Calculated properties

r²SCAN+rVV10 gives GaN (wurtzite), Li content 8.33% and P content 8.33% of cation sites (no applied stress, one quasirandom Ga40Li4P4N48 supercell, lowest-energy route found for polarity inversion of 48 f.u., path unconstrained) (remark: not checked against measurements) a switching barrier of 77.6 meV per formula unit.

DFT (LDA) gives wurtzite Zn0.67Mg0.33O with Ca on 8.33% of the cation sites (stress-free, one quasi-random Zn28Mg16Ca4O48 cell, uniform polarization reversal through the layered hexagonal structure) (remark: not checked against measurements) a switching barrier of 42.3 meV per formula unit, an energy of the reversed state relative to the start, with the dopants left in place of 0.1 meV per formula unit and a spontaneous polarization (half the charge switched along c) of 79.7 μC/cm².

r²SCAN+rVV10 predicts that Al0.67Sc0.33N (wurtzite), Zn content 2.08% and Si content 2.08% of cation sites (no applied stress, one quasirandom Al30Sc16SiZnN48 supercell, lowest-energy route found for polarity inversion of 48 f.u., path unconstrained) (remark: not checked against measurements) has a switching barrier of 61.6 meV per formula unit.

DFT (LDA) gives polar orthorhombic (Pca21) ZrO2 with Sc on 12.5% of the cation sites and compensating vacancies on 3.12% of the O sites ((001) film, +2% biaxial strain, one Zr28Sc4O62 SQS, lowest-barrier unconstrained switching path found, 32 f.u.) (remark: not checked against measurements; the polar phase is strongly distorted; its saddle is one of uniform reversal) a switching barrier of 10.1 meV per formula unit.

DFT-PBEsol gives charge-compensated Y/Ti co-doped polar orthorhombic HfO2 (Pca2_1) with Y on 12.5% and Ti on 6.25% of cation sites and vacancies on 3.12% of O sites (fully relaxed at zero stress, one Hf26Y4Ti2O62 special quasirandom structure, uniform switching path that exchanges the polar and spacer layers) (remark: not checked against measurements; the polar phase is strongly distorted) a switching barrier of 55.9 meV per formula unit, an energy of the reversed state relative to the start, with the dopants left in place of 48.6 meV per formula unit and a spontaneous polarization (half the charge switched along c) of 40.4 μC/cm².

DFT (LDA) predicts that polar orthorhombic (Pca21) Hf0.5Zr0.5O2 with Mg on 6.25% of the cation sites and compensating vacancies on 3.12% of the O sites ((001) film, 0% biaxial strain, one Hf15Zr15Mg2O62 SQS, lowest-barrier unconstrained switching path found, 32 f.u.) (remark: not checked against measurements) has a switching barrier of 22.4 meV per formula unit.

DFT (r2SCAN) gives wz-ZnO with Zr and compensating vacancies on 4.17% and 4.17% of the cation lattice sites, respectively (no applied stress, one quasirandom Zn44Zr2O48 supercell, lowest-energy route found for polarity inversion of 48 f.u., path unconstrained) (remark: not checked against measurements) a switching barrier of 61.4 meV per formula unit.

r²SCAN+rVV10 predicts that HfO2:Ti (Pca2₁, Ti on 12.5% of cation sites) ((001) film, 0% biaxial strain, one Hf28Ti4O64 SQS, lowest-barrier unconstrained switching path found, 32 f.u.) (remark: not checked against measurements; the path passes a structure below both polar states) has a switching barrier of 32.4 meV per formula unit.